According to r2SCAN+rVV10, a Hf atom (in Cl3Hf; bonded to 3 Cl, and to 3 Ru of the surface) of the adsorbed product of the step HfCl4 → HfCl3* + Cl* on uncovered (0001) face of ruthenium (coverage 0.99 × 10¹⁴ cm⁻²) (remark: the product may have lower forms) has a shortest bond length Hf-Cl of 2.33 Å, a longest bond length Hf-Cl of 2.41 Å, a shortest bond length Hf-Ru (to the surface) of 2.53 Å, a longest bond length Hf-Ru (to the surface) of 3.01 Å and a height above the adsorbate-free surface's top heavy atom of 2.3 Å. At the r2SCAN+rVV10 level, one Xe atom in amorphous BN with sp² bonding (bottleneck site of one supercell, within a ring formed by 8 B and 8 N atoms, centred 2.3 Å from the closest atom of the undistorted network, shortest contact Xe···B = 2.69 Å) (remark: not checked against measurements; the glass is a bond-switching model) shows a barrier to permeation (highest point of the easiest path through the glass, relative to the free gas) of 4.32 eV, a barrier to diffusion (highest point of the easiest path through the glass, relative to the lowest site) of 3.55 eV and a zero-point correction to the barrier to permeation of 0.02 eV. According to HSE06-D3(BJ)//r2SCAN+rVV10, the etch step (*Si)2(*SiF)SiF → the surface without it + SiF2(g) (SiF2 leaving, with its neighbour's F) on Si(100)(2×1)-F, one F atop each dimer atom (cell area 1.18 nm²) (remark: r2SCAN+rVV10 missed its lab check on desorption; for the first to leave a perfect terrace; other bonds change too) has a reaction energy (to the separated products) of 4.92 eV. According to DFT (r2SCAN), S at an interstitial site (S_i) in TiAl (titanium aluminide) (P4/mmm) (energetically preferred site, S with 4 Ti and 2 Al neighbors) (remark: run without spin, though r2SCAN would give the crystal moments) has a Bader charge of S of -2.11 e and a Bader volume of S of 19.8 Å³. At the r2SCAN-D4/SMD//B3LYP-D4 with 12 explicit outer waters level, the reaction [Cd(H2O)7]²⁺ + Cl⁻ ⇌ [CdCl(H2O)5]⁺ + 2 H2O in aqueous solution (remark: the same calculation in ωB97M-V/SMD missed its lab check; the method's mean absolute error on like measurements is 1.9 log units) shows a log10 of the binding constant at 25 °C of 3.5. At the scalar-relativistic MP2 level, an isolated Zn⁰–Hf⁰ atom pair (lowest state identified, spin-unrestricted SCF) (remark: less sure, as one determinant describes the pair poorly; unlike r2SCAN's) shows a net number of unpaired spins (1.8 Å apart) of 2 and a net number of unpaired spins (2 Å apart) of 2. According to RPBE//rev-vdW-DF2, the reaction Rh(MeCp)* + H* → Rh* + MeCpH* on Rh(111) (MeCpH: 1-methylcyclopentadiene) (remark: this method puts whole depositions too far uphill) has a reaction energy (each species adsorbed separately) of 1.34 eV. At the DFT (r2SCAN) level, a suspended 0.46 nm diameter [111]-oriented nanowire of Al3Sc (scandium trialuminide) (Pm-3m) (modeled as a periodic Al5Sc2 cell of 7 atoms) shows a share of the bulk's bonds lost in the ideal cut (bonds of up to 3.47 Å) of 57 % and a share of undercoordinated atoms in the ideal cut of 100 %. At the transition-state theory on HSE06-D3(BJ)//r2SCAN+rVV10 level, the reaction O-H* + HfCl4 → O-HfCl3* + HCl at a full inhibitor layer of butanethiol (bound by BuSH + OH* → C4H9S* + H2O; 3.3 per nm²) on a-HfO2 slab with 6.7 surface OH per nm² (1.19 nm² slab cell, gas phase at 10 Pa) (remark: not checked against measurements; from a constrained structure, not a true saddle; one patch of a glass that a learned potential made; with estimated vibrations) shows a log10 of the net rate per site in s⁻¹, ignoring competing reactions (150 °C) of 3.7, a log10 of the net rate per site in s⁻¹, ignoring competing reactions (250 °C) of 4.1 and a log10 of the net rate per site in s⁻¹, ignoring competing reactions (350 °C) of 4.1. At the r2SCAN + a Boltzmann size-effect model level, Ni2In3 (P-3m1) ((11-20)-oriented single crystal, current in the (11-20) plane at 90° to [0001], completely diffuse boundary scattering at the surfaces) (remark: not checked against measurements; its bulk resistivity comes from a calculation that missed its lab check) shows a thin-film resistivity at 295 K (5 nm thick) of 15.3 μΩ cm, a thin-film resistivity at 295 K (10 nm thick) of 11.5 μΩ cm and a thin-film resistivity at 295 K (20 nm thick) of 9.12 μΩ cm. At the HISS + transition-state theory with r2SCAN prefactors level, oxygen vacancy (V_O) in a-Ga2O3 (model 4 (180 atoms/cell)) (remark: a learned potential made the glass; not checked against measurements; corrected for the glass's own relaxation; a lower path may be missing) shows a log10 of the defect's diffusivity in cm²/s (at 100 °C, Fermi level at the conduction band minimum, with trapping at charge 0) of -39.9, a log10 of the defect's diffusivity in cm²/s (at 200 °C, Fermi level at the conduction band minimum, with trapping at charge 0) of -31.5, a log10 of the defect's diffusivity in cm²/s (at 300 °C, Fermi level at the conduction band minimum, with trapping at charge 0) of -26.0 and a log10 of the defect's diffusivity in cm²/s (at 400 °C, Fermi level at the conduction band minimum, with trapping at charge 0) of -22.1. According to scalar-relativistic r2SCAN, an isolated Cl⁰–Pt⁰ atom pair (lowest state identified, spin-unrestricted SCF) has an expectation value of S² (0.3 Å apart) of 0.76, an expectation value of S² (0.35 Å apart) of 0.76, an expectation value of S² (0.4 Å apart) of 0.75, an expectation value of S² (0.45 Å apart) of 0.75, an expectation value of S² (0.5 Å apart) of 0.75 and an expectation value of S² (0.6 Å apart) of 0.75. According to DFT (r2SCAN), YNi4Si (Cmmm) (r2SCAN-optimized geometry with lattice parameters c < a < b) has a mean Fermi velocity of 4.46 ×10⁵ m/s. At the r2SCAN + T-matrix and Boltzmann transport level, a Hf atom occupying an Al lattice site (Hf_Al) in sapphire (aluminum oxide) (q = +1, defect density 1×10²⁰ cm⁻³, without phonon-carrier scattering) (remark: this method missed its lab check on dopants that give free carriers; the defect's scattering is probably a little low; may not be converged in the phonon mesh) shows a lattice thermal conductivity at 300 K (perpendicular to c) of 26.3 W/(m K) and a lattice thermal conductivity at 300 K (along c) of 27.1 W/(m K). According to LAK on r2SCAN geometries, an O atom (bonded to 1 In and 3 Zn; 3.50 Å from the defect) at an O vacancy (charge 0; the missing O was bonded to 2 In and 2 Zn; nearest metals Zn at 1.6 Å, In at 2.0 Å, Zn at 2.2 Å, In at 2.6 Å and Zn at 2.7 Å) in amorphous In-Zn oxide (In:Zn = 1:3) (remark: such values missed their lab check; a learned potential made the glass; it may ionize in a larger cell) has a quadrupole coupling C_Q of ¹⁷O of -2.51 MHz. At the rev-vdW-DF2//r2SCAN+rVV10 level, the reaction Co(CO)3* → Co(CO)3(g) at the added Co atom (originally bonded to 3 Co) on Co(0001) with an adatom (1.31 nm² cell) (remark: not checked against measurements; a state may be metastable) shows a desorption energy of the etch product of 3.51 eV.